Within r²SCAN, Mg6AgTl (P-6m2) is found to have a net spin moment of 0.00 μB/atom.
Within r²SCAN, La4Ge5Si2 (P2/m) is found to have a net spin moment of 0.00 μB/atom.
CaPdZn intermetallic (Imma) was studied in r²SCAN, where its net spin moment equals 0.00 μB/atom.
Within r²SCAN, double perovskite NaLaMgTeO6 is found to have a net spin moment of 0.00 μB/atom.
Within r²SCAN+rVV10, La3Nb8O24 (C2/m) is found to have a net spin moment of 0.00 μB/atom.
Sc5SbSe4 (Immm) was studied in r²SCAN, where its net spin moment equals 0.00 μB/atom.
Within r²SCAN, La5Ge3 (lanthanum germanide) (P63/mcm) (remark: the magnetic order is undecided) is found to have a net spin moment of 0.16 μB/atom.
Within r²SCAN, Bi12CoTa3O28 (P1) is found to have a net spin moment of 0.00 μB/atom.
Within r²SCAN+D4, AgAlP2Se6 (C2) is found to have a net spin moment of 0.00 μB/atom.
Within HSEsol, Ba3NiO4 (barium nickel oxide) (R-3c) is found to have a net spin moment of 0.00 μB/atom.
Within r²SCAN+rVV10, BaGaAlS4 (barium gallium aluminum sulfide) (Fddd) is found to have a net spin moment of 0.00 μB/atom.
La2W3O12 (C2/c) was studied in HSE, where its net spin moment equals 0.00 μB/atom.
Within r²SCAN+U, TiW7Si16O48 (C2) (remark: the magnetic order is undecided) is found to have a net spin moment of 0.19 μB/atom.
Within r²SCAN+rVV10, Sb8Se3S9 (P-1) is found to have a net spin moment of 0.00 μB/atom.
CaMoN2 (calcium molybdenum nitride) (P63/mmc) was studied in r²SCAN, where its net spin moment equals 0.00 μB/atom.
Within r²SCAN+U, Cu8Al15SbO32 (C2/m) is found to have a net spin moment of 0.00 μB/atom.
Within r²SCAN+U, TaVO4 (tantalum vanadium oxide) (I41md) is found to have a net spin moment of 0.33 μB/atom.
KCu9Si4 (potassium copper silicide) (I4/mcm) was studied in r²SCAN, where its net spin moment equals 0.00 μB/atom.
BaIn intermetallic (Cmcm) was studied in r²SCAN, where its net spin moment equals 0.00 μB/atom.
PbGa8Si7O28 (P1) was studied in r²SCAN, where its net spin moment equals 0.00 μB/atom.
K7AgCa8Bi8Cl48 (P-3) was studied in HSEsol, where its net spin moment equals 0.00 μB/atom.
Within r²SCAN, PrY3Bi8Ta4O28 (P2/m) (remark: 4f moments left out) is found to have a net spin moment of 0.00 μB/atom.
NaAlSiO4 (P213) was studied in r²SCAN+rVV10, where its net spin moment equals 0.00 μB/atom.
Ag3AsSe3 (R3c) was studied in r²SCAN, where its net spin moment equals 0.00 μB/atom.
Within DFT-LDA, Zn3BeSe4 (zinc beryllium selenide) (I-42m) is found to have a net spin moment of 0.00 μB/atom.
Cd5TeSe4 (I-4m2) was studied in r²SCAN+rVV10, where its net spin moment equals 0.00 μB/atom.
La3Pt8Au intermetallic (R3m) was studied in r²SCAN, where its net spin moment equals 0.00 μB/atom.
Within r²SCAN, DyNiGa2 intermetallic (Cmcm) (remark: 4f moments left out) is found to have a net spin moment of 0.00 μB/atom.
Within r²SCAN, Ba2PbO3 (barium lead oxide) (P21/c) is found to have a net spin moment of 0.00 μB/atom.
Cu16Cd8GeSi7Se24S8 (Cm) was studied in r²SCANh, where its net spin moment equals 0.00 μB/atom.
Within r²SCAN+rVV10, Ni2SnTe2 (nickel tin telluride) (P63/mmc) is found to have a net spin moment of 0.00 μB/atom.
Within r²SCAN, Er2CO (C2/c) (remark: 4f moments left out) is found to have a net spin moment of 0.00 μB/atom.